Simulation summary

r2SCAN ΔSCF gives B on Si's site next to interstitial H in alpha-quartz SiO2 [P3221] (charge 0, atom: O with 1 H at 0.97 Å and 1 Si at 1.63 Å, 1.0 Å from the defect) (remark: such values missed their lab check) an O 1s core-level shift (CLS) referenced to the ideal bulk crystal of 0.27 eV, an initial-state O 1s binding-energy shift with respect to the pristine crystal of 0.04 eV and a screening contribution to the O 1s binding-energy shift with respect to the pristine crystal of 0.23 eV. HSE06 ΔSCF on r2SCAN geometries gives a Cl-for-O substitution in monoclinic ZrO$_{2}$ (charge +1, on the O site with 3 Zr at 2.05 to 2.16 Å, atom: O with 4 Zr at 2.05 to 2.29 Å, 4.4 Å from the defect) (remark: such values missed their lab check) an O 1s BE shift referenced to the same crystallographic site in the pristine host of 0.57 eV and an O 1s XPS chemical shift vs. the mean of all oxygen sites in the defect-free crystal of 0.82 eV. r2SCAN ΔSCF on HSE06 geometries gives an O atom (bonded to 2 Si at 1.62 to 1.66 Å with an angle of 132°; 3.5 Å from the defect's centre; 1.2 Å into the amorphous SiO2 from the interface) at a Si dangling bond (backed by three Si, a model of the Pb1 centre) (charge -1; 0.5 Å into the Si from the interface) in a stack of model 4 of the SiO$_{2}$/Si(001) interface (remark: atoms' shifts narrowly missed their lab check; one small model of the interface) an O 1s core-level shift relative to the same atom in the defect-free structure of -0.68 eV. r2SCAN ΔSCF gives an O atom (bonded to 3 Hf at 2.08 to 2.23 Å; 2.3 Å from the defect's centre; 3.6 Å into the monoclinic HfO2(010) from the electrode's outer plane) at H on O's site (1.8 Å into the monoclinic HfO2(010) from the electrode's outer plane) in a stack of MIM structure with a monoclinic HfO$_{2}$(010) dielectric and TiN(001) electrodes (remark: atoms' shifts narrowly missed their lab check; one small model of the interface; the stack has a lower, rebuilt form) an O 1s core-level shift relative to the same atom in the defect-free structure of 0.84 eV. HSE06 ΔSCF predicts that an O atom (bonded to 1 Ga at 1.85 Å, 1 Zn at 1.85 Å and 1 In at 2.08 Å; 6.3 Å into the amorphous InGa3Zn2O8 from the interface) in a stack of a-HfO$_{2}$/a-InGa$_{3}$Zn$_{2}$O$_{8}$ stack (remark: atoms' shifts narrowly missed their lab check; one small model of the interface) has an E$_{B}$ − ⟨E$_{B}$⟩ for O 1s (average taken inside the amorphous InGa$_{3}$Zn$_{2}$O$_{8}$) of 0.06 eV. PBEsol ΔSCF on r2SCAN+rVV10 geometries gives an O atom (in C9H21O3Ti; bonded to C and Ti, and to Hf of the surface; one of 2 alike) of the adsorbed product of the step O-H* + Ti(OiPr)4 → O-Ti(OiPr)3* + iPrOH on OH-terminated m-HfO$_{2}$($\bar{1}$11) (terminal OH: 2.3 nm⁻², bridging OH: 2.3 nm⁻²) (adsorbed at a surface density of 0.76 × 10¹⁴ per cm²) (remark: not checked against measurements; the product may have lower forms) a core-level O 1s binding-energy shift (relative to O bonded to C and Ti in gaseous Ti(OiPr)4) of -0.11 eV. HSE06 ΔSCF on r2SCAN geometries gives an O atom (of a hydroxyl; neighbours Zn at 1.98 Å (which has 4 O), In at 2.06 Å (5 O); H at 0.985 Å; 0.99 Å from the defect) at interstitial H (charge +1; as a hydroxyl; nearest metals Zn at 2.3 Å, Ga at 2.5 Å, Zn at 2.5 Å, In at 2.6 Å and Zn at 2.9 Å) in amorphous indium gallium zinc oxide with an atomic ratio of In:Ga:Zn = 1:1:4 (remark: a learned potential made the glass; includes a lasting rearrangement of the glass; without the cell's charged background, about 0.2 eV higher per unit of positive charge) a ΔBE(O 1s) relative to the O mean in the defect-free film of 1.05 eV. LAK ΔSCF on r2SCAN geometries predicts that an O atom (of a hydroxyl; neighbours Zn at 2.17 Å (which has 5 O), In at 2.28 Å (6 O), In at 2.30 Å (6 O); H at 0.972 Å; 0.97 Å from the defect) at interstitial H (charge -1; as a hydroxyl; nearest metals In at 2.3 Å, In at 2.7 Å, Zn at 2.8 Å, In at 2.8 Å and Zn at 3.0 Å) in amorphous indium-zinc oxide (1:1 In:Zn) (remark: a learned potential made the glass; it may ionize in a larger cell; metals trap two of the electrons, and in HSE06 such forms are almost never as stable as charge +1; includes a lasting rearrangement of the glass; without the cell's charged background, about 0.2 eV higher per unit of positive charge) has a ΔBE(O 1s) relative to the O mean in the defect-free film of 1.36 eV. PBEsol ΔSCF on r2SCAN geometries gives a Se-for-O substitution in InGaZnO$_{4}$ (indium gallium zinc oxide) [P2/m, no. 10] (Ga and Zn ordered in rows, charge +2, on the O site with 2 Ga at 1.90 Å and 2 Zn at 1.99 to 2.34 Å, atom: O with 1 Se at 1.84 Å and 2 In at 2.16 to 2.48 Å, 1.8 Å from the defect) (remark: such values missed their lab check) an O 1s BE shift referenced to the same crystallographic site in the pristine host of 1.65 eV and an O 1s XPS chemical shift vs. the mean of all oxygen sites in the defect-free crystal of 1.42 eV. RPBE ΔSCF on r2SCAN+rVV10 geometries gives an O atom (bonded to H and C, and to Ru of the surface) of intact adsorbed BuOH on bare Ru(0001) slab (adsorbed at a surface density of 0.99 × 10¹⁴ per cm²) (remark: not checked against measurements) a core-level O 1s binding-energy shift (relative to O bonded to H and C in gaseous BuOH, after adding the adsorbate-free surface's work function) of -0.82 eV. r2SCAN ΔSCF predicts that an O atom (bonded to 2 Al at 1.73 to 1.84 Å and 1 Mg at 1.93 Å; bonded to the added Mg; 3.8 Å into the amorphous Al2O3 from the electrode's outer plane) at Mg on Al's site (2.5 Å into the amorphous Al2O3 from the electrode's outer plane) in a stack of amorphous Al$_{2}$O$_{3}$ sandwiched between Mo(110) electrodes with 6.2 additional O atoms/nm² (remark: atoms' shifts narrowly missed their lab check; one small model of the interface; the stack has a lower, rebuilt form; the shift's zero is unsure by a few tenths of an eV) has a ΔE$_{B}$(O 1s) relative to the mean E$_{B}$ 3 to 5.5 Å from the metal in amorphous Al$_{2}$O$_{3}$ without the defect of -1.07 eV. HSE06 ΔSCF predicts that an O atom (bonded to 2 Si at 1.57 Å with an angle of 172°; 6.0 Å into the amorphous SiO2 from the interface) in a stack of a-Hf$_{0.5}$Zr$_{0.5}$O$_{2}$/a-SiO$_{2}$ stack (remark: atoms' shifts narrowly missed their lab check; one small model of the interface; includes this model's interface dipole) has an E$_{B}$ − ⟨E$_{B}$⟩ for O 1s (average taken inside the amorphous Hf$_{0.5}$Zr$_{0.5}$O$_{2}$) of 1.73 eV. PBEsol ΔSCF on r2SCAN+rVV10 geometries gives an O atom (bonded to O, and to Si of the surface; one of 2 alike) of intact adsorbed O2 on bare CoSi2(111), ending in a Si-Co-Si trilayer (coverage 0.91 per nm²) (remark: not checked against measurements; at best metastable, as a reacted form is lower; a bond of the surface opens) an O 1s BE shift from O with 2 bonded H neighbors in H$_{2}$O vapor (WF of the adsorbate-free surface added) of -3.80 eV. r2SCAN ΔSCF on HSE06 geometries predicts that an O atom (bonded to 3 Hf at 2.06 to 2.25 Å and 1 La at 2.49 Å; 2.5 Å into the amorphous HfO2 from the SiO2/HfO2 interface nearest the channel's lower face) in a stack of La-doped HfO$_{2}$/SiO$_{2}$/Si(001) (remark: atoms' shifts narrowly missed their lab check; one small model of the interface; includes this model's interface dipole) has a shift in oxygen 1s binding energy from the average for atoms inside the amorphous SiO$_{2}$ layer atop the channel of -2.06 eV. LAK ΔSCF on r2SCAN geometries gives an O atom (of a hydroxyl; neighbours Zn at 2.12 Å (which has 4 O), Zn at 2.18 Å (4 O), In at 2.22 Å (5 O); H at 0.972 Å; 0.97 Å from the defect) at interstitial H (charge +1; as a hydroxyl; nearest metals Zn at 2.5 Å, Zn at 2.6 Å, In at 2.7 Å, In at 3.0 Å and Zn at 3.3 Å) in amorphous indium gallium zinc oxide with an atomic ratio of In:Ga:Zn = 5:1:6 (remark: a learned potential made the glass; without the cell's charged background, about 0.2 eV higher per unit of positive charge) a ΔBE(O 1s) relative to the O mean in the defect-free film of 2.14 eV. HSE06 ΔSCF on r2SCAN geometries predicts that an O atom (neighbours Ga at 1.86 Å (which has 4 O), Ga at 1.92 Å (5 O), In at 2.13 Å (5 O)) in amorphous In-Ga-Zn oxide (In:Ga:Zn = 1:3:2) (defect-free, quenched sample 7) (remark: not checked against measurements; a learned potential made the glass) has a ΔBE(O 1s) relative to the O mean in the defect-free film of 0.11 eV.